Computed values

| Compound | Space group | System | Method | Result |
|---|---|---|---|---|
| monoclinic Au2KCs3P2 | Pm | neutral F interstitial defect (F_i), 32-atom cell, from the pure elements | r²SCAN+D4 | formation enthalpy -4.23 eV |
| cubic Pd7Fe | Fm-3m | neutral Fe vacancy defect (VFe), 32-atom cell | GGA-PBEsol | average DOS within approximately ±0.4 eV of the Fermi level 1.275 states/eV per atom; spin polarization near E_F -24.55 %; net spin magnetization integrated over the cell 19.45 μB; largest atomic spin magnetic moment 3.426 μB |
| Sr2NF | - | (001)-oriented slab, about 13 Å thick, with Cl for the outermost F | GGA-PBEsol | IP 3.20 eV |
| hexagonal AlPt5 | P-62m | neutral Pt vacancy defect (VPt) (next to 2 Al and 10 Pt), 36-atom cell, Al-rich | r²SCAN | formation enthalpy 0.66 eV |